DFT results

## LiMnGeF<sub>7</sub> (No. 34)
a learned potential, harmonic, on a structure that the potential relaxed and DFT didn't results
lowest optical phonon at Γ (negative if imaginary) by a learned potential: 27 cm⁻¹
highest phonon at Γ without the LO shift by a learned potential: 705 cm⁻¹
lowest phonon among the waves that double the cell (negative if imaginary) by a learned potential: 17 cm⁻¹
most imaginary phonon (negative, or 0 if there is none) by a learned potential: 0 cm⁻¹
top of the phonon spectrum by a learned potential: 710 cm⁻¹
mean phonon frequency by a learned potential: 319 cm⁻¹

## CuF<sub>2</sub>·2H<sub>2</sub>O (No. 12)
r²SCAN+rVV10 results
largest atomic moment: 0.76 μB
magnetisation: 0.00 T
lead of parallel spins over the best other order: -12 meV per magnetic atom
expt.: ordered moment 0.8 μB (for Cu, neutron diffraction)

## Ca<sub>2</sub>Ni<sub>3</sub>Be (No. 166)
DFT-r2SCAN results
density: 4.94 g/cm³
energy above competing phases: 135 meV/atom
cohesive energy: 3.73 eV/atom
states at Fermi level: 0.34 per eV per atom

## VTcI<sub>6</sub> (No. 84)
r²SCAN+rVV10 results
density: 5.28 g/cm³
energy above competing phases: 16 meV/atom
cohesive energy: 3.01 eV/atom

## KCr<sub>3</sub>S<sub>5</sub> (No. 12)
DFT-r2SCAN results
remark: the magnetic order is undecided
net magnetic moment: 0.00 μB/atom

## Ba<sub>2</sub>ReTcO<sub>6</sub> (No. 225)
DFT-r2SCAN results
density: 8.27 g/cm³
energy above competing phases: 14 meV/atom
cohesive energy: 5.86 eV/atom

## MnTcO3 (R-3)
r²SCAN with spin-orbit coupling, self-consistent results
self-consistent anisotropy constant K in r2SCAN: 1.21 MJ/m³
self-consistent anisotropy energy per magnetic atom in r2SCAN: 0.214 meV

## KAlTe<sub>2</sub> (No. 122)
r²SCAN+rVV10 results
net magnetic moment: 0.00 μB/atom

## Ca2La2BeN4 (I4/mmm)
DFT-r2SCAN results
net magnetic moment: 0.00 μB/atom

## KMnCl3 (I4/mcm)
r²SCAN+U+rVV10 results
formation energy: -1.91 eV/atom
expt.: KMnCl3 (phase not stated): formation enthalpy -223.4 kcal/mol, or -1.938 eV/atom (298 K, solution calorimetry)

## Ag<sub>6</sub>Ge (No. 176)
r²SCAN+rVV10 results
bulk modulus: 109 GPa

## GdPt<sub>5</sub> (No. 191)
DFT-PBE results
net magnetic moment: 1.16 μB/atom

## Li4AlNbO6 (C2)
DFT-r2SCAN results
volume: 8.8 Å³/atom

## ZnMn4O5 (I-4)
PBE+U results
density: 4.46 g/cm³

## NbMoO3Cl5 (Cm)
r²SCAN+rVV10 results
volume: 23.1 Å³/atom

## Fe<sub>3</sub>GaAs (No. 187)
DFT-PBE results
net magnetic moment: 1.25 μB/atom